We ran HSE06-D3(BJ)//r2SCAN+rVV10 on the etch step (*Ge)2(*SiH)GeF + HF(g) → (*Ge)(*SiH)GeF2 + *GeH (HF breaking the Ge-Ge back bond) on Si0.5Ge0.5(100)-(2×1), with one H on each dimer atom (1.22 nm² cell) (remark: r2SCAN+rVV10 missed its lab check on barriers; one random arrangement of the alloy) and found that its intrinsic activation energy (relative to the adsorbed reactant) is 1.87 eV, its saddle-point energy relative to the separated reactants is 1.39 eV and its reverse reaction barrier is 1.23 eV.

We ran r2SCAN+rVV10 on the etch step (*Si)2(*SiH)SiH + HCl(g) → (*Si)2SiHCl + *SiH2 (HCl breaking the Si-Si dimer bond; doped with As; As in place of a subsurface Si, two bonds from the site) on dimerized Si(100)-(2×1) with one terminal Si-H bond per dimer atom (1.18 nm² slab model) (remark: this method missed its lab check on barriers; a state is metallic, and so sensitive to the k-mesh; for very heavy doping, and the dopant's effect is uncertain by about 0.1 eV) and found that its energy barrier from the adsorbed reactants to the transition state is 1.20 eV, its saddle-point energy relative to the separated-reactant asymptote is 1.05 eV, its Ea,rev is 1.88 eV and its overall energy barrier (largest rise from any state to a later one) is 1.20 eV.

We ran r2SCAN+rVV10 on the reaction O-H* + AlCl3 → O-AlCl2* + HCl on SiOCH, modeled as methylated amorphous SiO2 with 2.8 Si-CH3 and 1.4 OH per nm² (slab cell with a surface area of 1.45 nm²) (remark: this method missed its lab check on barriers; a lower path may exist; one patch of a glass that a learned potential made; the slab may have a lower form) and found that its Ea from the adsorbed state is 0.79 eV and its ΔE‡ relative to the separated reactants is -0.66 eV.

We ran HSE06-D3(BJ)//r2SCAN+rVV10 on the reaction O-H* + Mo(C6H6)2 → O-Mo(C6H6)(C6H6·H)* on a-HfO2 (6.7 OH/nm²) (slab cell with a surface area of 1.19 nm²) (remark: r2SCAN+rVV10 missed its lab check on barriers; a lower path may exist; one patch of a glass that a learned potential made) and found that its Ea from the adsorbed state is 1.95 eV.

When the etch step (*N)2Si(OH)2 + H2O(g) → (*N)Si(OH)3 + *NH (H2O breaking the Si-N back bond; once the site has reacted with 1 H2O; the site also has a dative bond to *NH2) on β-Si3N4 (0001) slab with 6.0 surface NH2 and 6.0 surface NH per square nanometer (A = 1.50 nm² per surface cell) is calculated with RPBE//r2SCAN+rVV10 (remark: r2SCAN+rVV10 missed its lab check on barriers; a higher saddle may lie on the way; a lower path may exist), the intrinsic activation energy (relative to the adsorbed reactant) is 1.46 eV and the saddle-point energy relative to the separated reactants is 1.20 eV.

We ran RPBE//r2SCAN+rVV10 on the reaction Ru(acac)2(CO)2 → C12H13O6Ru* + H* (by C-H scission; Ru(acac)2(CO)2 = bis(acetylacetonato)dicarbonylruthenium) on clean Ru(0001) surface (slab cell with a surface area of 1.57 nm²) (remark: r2SCAN+rVV10 missed its lab check on barriers; the adsorbed molecule has a nearly broken bond) and found that its Ea from the adsorbed state is 0.59 eV.

When the ligand transfer F* + CCl4 → Cl* + CFCl3, which hands Cl to a top Ga atom (originally bonded to 3 F and 2 O) on F-terminated β-Ga2O3(010) (11.6 F/nm²) (A = 1.37 nm² per surface cell) is calculated with rev-vdW-DF2//r2SCAN+rVV10 (remark: r2SCAN+rVV10 missed its lab check on barriers; the saddle may be that of another motion; the surface is metastable, as it has a lower form), the intrinsic activation energy (relative to the adsorbed reactant) is 0.41 eV, the saddle-point energy relative to the separated reactants is -0.06 eV and the energy barrier of the back reaction from the adsorbed products is 0.36 eV.

When the reaction Mo(cht)(CO)3 → Mo(cht)(CO)2* + CO (Mo(cht)(CO)3 = tricarbonyl(cycloheptatriene)molybdenum) on TiN(111) covered by a complete O layer continuing the N sublattice, with H on one third of the O atoms (slab cell with a surface area of 0.93 nm²) is calculated with r2SCAN+rVV10 (remark: this method missed its lab check on barriers; a higher saddle may lie on the way), the Ea from the adsorbed state is 1.63 eV and the ΔE‡ relative to the separated reactants is 0.64 eV.

We ran ωB97M-V//r2SCAN+rVV10 on the ligand transfer F* + SiHCl(CH3)2 → Cl* + SiHF(CH3)2, which hands Cl to a top Zn atom (originally bonded to 4 F and 1 O) on F-terminated wurtzite ZnO(10-10) with 11.9 F/nm² (A = 1.34 nm² per surface cell) (remark: r2SCAN+rVV10 missed its lab check on barriers; a lower path may exist; the surface is metastable, as it has a lower form) and found that its intrinsic activation energy (relative to the adsorbed reactant) is 0.53 eV, its saddle-point energy relative to the separated reactants is -0.08 eV, its energy barrier of the back reaction from the adsorbed products is 0.97 eV and its overall barrier height with desorption, max(Ej − Ei) for state j after state i is 0.53 eV.

When the reaction GeCl4 → GeCl3* + Cl* on clean Ge(100)-p(2×2) with buckled dimers (slab cell with a surface area of 1.28 nm²) is calculated with optB88-vdW//r2SCAN+rVV10 (remark: r2SCAN+rVV10 missed its lab check on barriers; a lower path may exist), the Ea from the adsorbed state is 0.23 eV and the ΔE‡ relative to the separated reactants is -0.33 eV.